Simulation summary

Task: estimate the vdW-DF-cx result for Sc₂Pt₃Si₂(010) surface (space group Pbam) (4.4 Å thick film) (remark: doubtful: it includes the strain energy of another functional's geometry).
Answer: surface energy 2.1 J/m2